[r2SCAN+U+rVV10] Ni(NO3)2·4H2O in P-1: formation energy = -0.9 eV per atom